Wulff shape of non-polar orthorhombic (Pbcn) Hf0.5Zr0.5O2, with water at a chemical potential of -1.0 eV from a free molecule's energy at 0 K, built from the faces (001), (010), (011), (100), (101), (110), (111)
functional: r2SCAN+rVV10
remark: not checked against measurements
area share of the (110) faces: 35 %
area share of the (111) faces: 29 %
area share of the (010) faces: 4 %
area share of the (100) faces: 4 %
area share of the (011) faces: 7 %